r²SCAN molecular dynamics predicts that the recoil ejection of MoO4 from the surface of monolayer of MoS2, then modified (S replaced by 2 O: 11.5 per nm²) (kick along the outward normal to the group MoO4 as a whole with ligands that it shared with its neighbours, which has 2 Mo-O and 3 O-Mo bonds to the surface and whose Mo lies 1.85 Å below the highest atom, 1.40 nm² cell at 0 K) (remark: not checked against measurements) has an estimated final outward KE of escaped MoO3 following a recoil of 24.06 eV of 2.01 eV, an estimated final outward KE of escaped MoO3 following a recoil of 25.44 eV of 5.28 eV and an estimated final outward KE of escaped MoO3 following a recoil of 28.44 eV of 8.00 eV.